First-principles data

| compound | symmetry | system | method | atomic volume [Å3/atom] |
|---|---|---|---|---|
| Cd7S2Se5 | No. 71 | Immm configuration, 48% heteroatomic pairs | PET-MAD-S 1.6 (machine-learned potential) | 22.1 |